When substitutional P on the Se site (4-fold site) in Cd3PbSe2Te2 (Cm, monoclinic) (1 in every 8 substituted) is calculated with r²SCAN+rVV10, the energy of substitution is 1.77 eV.